First-principles data

O substituting for N (site 4 of 4) in Ga5AlN4P2 (space group P3m1) (8.33% O) was studied in PBE, where its lattice constant a equals 3.439 angstrom, its c lattice constant equals 17.02 angstrom, its mean dopant–neighbour distance over the 4 closest atoms equals 2.127 angstrom and its change in cell volume per atom equals 1.366 %.
Within PBE, Sn substituting for Sb in InGaAsSb (space group P3m1) (11.1% Sn) is found to have a lattice constant a of 4.350 angstrom, a c lattice constant of 7.311 angstrom, a mean dopant–neighbour distance over the 4 closest atoms of 2.735 angstrom and a change in cell volume per atom of -0.327 %.
BiS2Sb3Te4 (space group Cm) was studied in PBE+D3(BJ), where its lattice constant a equals 7.240 angstrom, its lattice parameter b equals 4.179 angstrom and its c lattice constant equals 19.33 angstrom.
Ca_Sc in AlN3Sc2 (space group Immm) (1 in every 10 substituted) was studied in PBEsol, where its lattice constant a equals 3.076 angstrom, its lattice parameter b equals 4.460 angstrom, its c lattice constant equals 9.197 angstrom, its mean dopant–neighbour distance over the 6 closest atoms equals 2.314 angstrom and its change in cell volume per atom equals 1.849 %.
Zn_In in ordered In0.5Ga0.5P0.5As0.5 (space group Pmm2) (1 in every 8 substituted) was studied in PBE, where its lattice constant a equals 4.076 angstrom, its lattice parameter b equals 4.114 angstrom, its c lattice constant equals 5.863 angstrom, its mean dopant–neighbour distance over the 4 closest atoms equals 2.440 angstrom and its change in cell volume per atom equals -1.726 %.
Te substituting for Se in Pb4S3Se (space group R-3m) (1 in 4) was studied in PBEsol, where its lattice constant a equals 4.217 angstrom, its c lattice constant equals 41.33 angstrom, its mean dopant–neighbour distance over the 6 closest atoms equals 3.125 angstrom and its change in cell volume per atom equals 1.051 %.
alpha-O3Rh2 was studied in PBEsol, where its lattice constant a equals 5.118 angstrom, its c lattice constant equals 13.84 angstrom, its volumetric mass density equals 8.053 g cm⁻³, its average distance from each atom to its closest neighbor equals 2.025 angstrom and its smallest interatomic separation equals 2.025 angstrom. In the lab, it shows a = 5.108, c = 13.87 Å (corundum, low-temperature modification) and a density of 8.2 g/cm³ (hexagonal, 298 K).
hexagonal GaTe (space group P63/mmc) was studied in r2SCAN+D3(BJ), where its lattice constant a equals 4.068 angstrom, its c lattice constant equals 16.98 angstrom, its volumetric mass density equals 5.386 g cm⁻³, its average distance from each atom to its closest neighbor equals 2.545 angstrom and its average interlayer distance d equals 8.488 angstrom. Experiment gives it a = 4.06, c = 16.96 Å (GaS type). Experiment gives GaTe (monoclinic, C2/m) a density of 5.44 g/cm³.
Within PBE, 3C-GaP is found to have a lattice constant a of 5.506 angstrom, a volumetric mass density of 4.007 g cm⁻³, an average distance from each atom to its closest neighbor of 2.384 angstrom and a Ga–neighbour distance averaged over the 4 closest atoms of 2.384 angstrom. When GaP (F-43m) is measured, a = 5.449 Å (zincblende) and the density is 4.13 g/cm³ (theoretical density).
TiSnS4 (space group P2/m) was studied in PBE+D3(BJ), where its lattice constant a equals 5.570 angstrom, its lattice parameter b equals 3.521 angstrom and its c lattice constant equals 6.246 angstrom.
Within PBE+D3(BJ), InGaSe2 (space group Cm) is found to have a lattice constant a of 33.25 angstrom, a lattice parameter b of 3.894 angstrom, a c lattice constant of 6.754 angstrom, a volumetric mass density of 5.312 g cm⁻³, an average distance from each atom to its closest neighbor of 2.541 angstrom and a conventional unit-cell parameter β of 101.7 degrees.
Within PBE, bcc Nb is found to have a lattice constant a of 3.307 angstrom. In the lab, it shows a = 3.3 Å (293 K, X-ray diffraction).
Mg3F2Br4 (space group I4/mmm) was studied in PBE, where its lattice constant a equals 7.846 angstrom, its c lattice constant equals 7.641 angstrom, its volumetric mass density equals 3.040 g cm⁻³, its average distance from each atom to its closest neighbor equals 2.276 angstrom and its smallest interatomic separation equals 1.910 angstrom.
Ni substituting for Cu in Cu (space group Fm-3m) (1 in 27) was studied in PBE, where its lattice constant a equals 3.630 angstrom, its mean dopant–neighbour distance over the 12 closest atoms equals 2.556 angstrom and its change in cell volume per atom equals -0.370 %.
P_O (next to 1 Si) in HfO4Si (space group Cmmm) (doped with 6.25% phosphorus) was studied in PBEsol, where its lattice constant a equals 6.524 angstrom, its lattice parameter b equals 6.499 angstrom, its c lattice constant equals 3.017 angstrom, its mean dopant–nearest-neighbour distance equals 2.049 angstrom and its change in cell volume per atom equals 5.052 %.
GeSi10Sn (space group P1) was studied in PBE, where its lattice constant a equals 3.951 angstrom, its lattice parameter b equals 6.852 angstrom and its c lattice constant equals 10.47 angstrom.